First-principles data

(La, Al) co-substituted perovskite CaTiO3 (6 La on Ca sites and 6 Al on Ti sites per 8 formula units) (one quasi-random cell, stress-free, space group Amm2) was studied in r²SCAN+rVV10 (remark: not checked against measurements), where its theoretical band gap equals 3.17 eV. Within r²SCAN-D4/SMD//B3LYP-D4, the aqueous cleavage of the Si-O bond of SiF3-OSi(OSiH3)3 (a cluster model of SiO2) by HF with H3O⁺ (3 further explicit waters, etchant at 1 mol/L, its parts already together, associative path) (remark: this method missed its lab check; in ωB97M-V/SMD it lies below a neighboring minimum, so is no barrier from that side) is found to have a Gibbs energy of the third transition state relative to the separated reactants (H transfer, 25 °C) of 23.7 kJ/mol. Within harmonic transition-state theory on rev-vdW-DF2, the reaction AlI* → Al* + I* on Cu(111) (remark: this method missed its lab check on barriers; an earlier saddle may be higher) is found to have a log10 of the forward rate constant in s⁻¹ (200 °C) of 9.9, a log10 of the forward rate constant in s⁻¹ (300 °C) of 10.4, a log10 of the forward rate constant in s⁻¹ (400 °C) of 10.7, a log10 of the backward rate constant in s⁻¹ (300 °C, per site at unit coverages) of 12.1 and a log10 of the reaction probability per collision from the gas (300 °C) of 0.0. CH3CH2CH2 adsorbed on Mo(321) was studied in rev-vdW-DF2, where its net Bader charge on the adsorbate equals -0.44 e, its work function change on adsorption (one adsorbate per 1.11 nm²) equals -0.49 eV and its highest harmonic wavenumber of the adsorbate equals 3010 cm-1. The reaction Si2H6(g) → Si2H5* + H* (dissociative adsorption; Si2H5 goes to the Sn atom and H to the Ge atom) at neighbouring atoms of two dimers in one row (bare Ge and bare Sn) on clean (001) surface of germanium with 2×1 periodicity (lateral cell area of 2.56 nm²) was studied in HSE06-D3(BJ)//r²SCAN+rVV10 (remark: not checked against measurements), where its adsorption energy before reaction (negative if bound) equals -0.76 eV and its reaction energy (from the separated reactants to the product) equals -1.24 eV. Within ωB97M-V//ωB97X-D3(BJ), loss of SiH3 from gas-phase Mg(SiH3)Cl⁺ to form MgCl⁺ (remark: not checked against measurements) is found to have a dissociation energy at 0 K of 1.17 eV. Within r²SCAN+rVV10, the reaction O-H* + SiHCl3 → O-SiCl3* + H2 on methyl-functionalized amorphous SiO2 (model of SiOCH) with 2.8 Si-CH3/nm² and 1.4 OH/nm² (slab cell with a surface area of 1.45 nm²) (remark: this method missed its lab check on barriers; one patch of a glass that a learned potential made; the slab may have a lower form) is found to have an activation barrier (from the adsorbed state) of 1.61 eV and a transition-state energy (relative to the separated reactants) of 1.11 eV. Within transition-state theory on rev-vdW-DF2//r²SCAN+rVV10, the reaction MoCl5 → MoCl4* + Cl* at a full inhibitor layer of (dimethylamino)trimethylsilane (bound by SiMe3(NMe2) + H* → SiC3H9* + C2H7N; 2.5 per nm²) on amorphous-like RuO2 layer on Ru(0001) with 3.8 surface OH per nm² (modelling Ru's native oxide) (A = 1.57 nm², P = 10 Pa) (remark: not checked against measurements; its electronic state is in doubt; one patch of a glass that a learned potential made; the top may be a constrained point on the way into the layer; with estimated vibrations) is found to have a Arrhenius activation energy of the reaction from the adsorbed state (400 °C) of 1.11 eV, a log10 of the rate constant of the reaction from the adsorbed state in s⁻¹ (400 °C) of 2.7, a log10 of the reverse rate constant in s⁻¹ (400 °C) of 7.6 and a log10 of the forward rate per site in s⁻¹, ignoring the reverse reaction (400 °C) of -6.6. O atom transfer from adsorbed WOI to the Si-terminated (112) surface of tetragonal WSi2, leaving WI* was studied in harmonic transition-state theory on rev-vdW-DF2 (remark: this method missed its lab check on barriers; the surface itself rearranges; the saddle has no imaginary mode on a rigid slab; the barrier may be too low, as DFT didn't follow the whole path), where its log10 of the backward rate constant in s⁻¹ (300 °C, per site at unit coverages) equals 3.3. Within PBEsol (partly with r²SCAN force constants) + T-matrix and Boltzmann transport, a Cr-on-Al substitution (Cr(Al)) in sapphire (Al2O3) (neutral defect with 3 unpaired electrons, concentration 1 × 10²⁰ cm⁻³, directionally averaged) (remark: the same calculation in r2SCAN missed its lab check; leaves out scattering by the defect's spin or reorientation) is found to have a lattice thermal conductivity at 300 K (free paths limited by boundaries to 20 nm) of 12.1 W/(m K), a lattice thermal conductivity at 300 K (free paths limited by boundaries to 100 nm) of 20.0 W/(m K) and a lattice thermal conductivity at 300 K (free paths limited by boundaries to 1000 nm) of 29.3 W/(m K). the reaction AlCpI* → Al(Cp)* + I* on Al/Ni-terminated NiAl(110) was studied in harmonic transition-state theory on rev-vdW-DF2 (remark: this method missed its lab check on barriers; no saddle was found on the path), where its log10 of the forward rate constant in s⁻¹ (200 °C) equals 13.0, its log10 of the forward rate constant in s⁻¹ (300 °C) equals 13.0, its log10 of the forward rate constant in s⁻¹ (400 °C) equals 13.1 and its log10 of the backward rate constant in s⁻¹ (300 °C, per site at unit coverages) equals 8.8. tantalum-doped 2H-MoSe2 (P63/mmc) at a doping level of 6.7×10²⁰ atoms/cm³ (4.17% Mo-site substitution) (non-SOC calculation, bulk layered phase, ordered array of charge-neutral dopants, undoped lattice constants from r2SCAN+rVV10) was studied in HSE06 on r²SCAN+rVV10 geometries (remark: not checked against measurements), where its Fermi level below the valence band edge (undoped host with as many holes in rigid bands) equals 0.303 eV and its density of states at the Fermi level (undoped host with as many holes in rigid bands) equals 5e+21 per eV per cm³. An As–B defect pair (As(N)–B(Ga)) in hexagonal GaN (charge 0, atom: As with 1 B at 2.02 Å and 3 Ga at 2.28 Å, part of the defect) was studied in HSE06 ΔSCF on r²SCAN geometries (remark: such values missed their lab check), where its core-level As 3d binding-energy shift (relative to As on Ga's site at charge +2) equals -5.14 eV. Within rev-vdW-DF2, Ni(CH2CHCH2)(CH2CHCH) adsorbed on Ni(111) is found to have a shortest bond from adsorbate Ni to surface Ni of 2.33 Å, a shortest bond from adsorbate C to surface Ni of 1.99 Å, a longest Ni-C bond length within the adsorbate of 2.10 Å and a longest C-C bond length within the adsorbate of 1.45 Å. Within PBE0-D3(BJ)/SMD//B3LYP-D4, the aqueous etch step in which HF2⁻ breaks the Si-N bond of Si(NH2)2-NH in silicon nitride modeled as the ring cluster Si(NH2)2NH(SiH2NH)2 (1 M etchant, 3 more waters treated explicitly, associative channel) (remark: this method missed its lab check) is found to have a Gibbs energy of the reactant complex relative to the separated reactants (25 °C) of 15.6 kJ/mol, a Gibbs energy of the first transition state relative to the separated reactants (Si-F forms, 25 °C) of 36.5 kJ/mol, a Gibbs energy of the first intermediate relative to the separated reactants (adduct, 25 °C) of 6.0 kJ/mol, a Gibbs energy of the second intermediate relative to the separated reactants (adduct, 25 °C) of 44.9 kJ/mol, a Gibbs energy of the third intermediate relative to the separated reactants (adduct, 25 °C) of 16.4 kJ/mol and a Gibbs energy of the fourth transition state relative to the separated reactants (Si-N breaks, 25 °C) of 23.4 kJ/mol. the bond-breaking step that turns adsorbed CH2C into adsorbed CHC plus hydrogen adatom on Al/Ir-terminated IrAl(110) was studied in optB88-vdW//rev-vdW-DF2 (remark: not checked against measurements), where its reaction energy (each species adsorbed separately) equals 0.04 eV.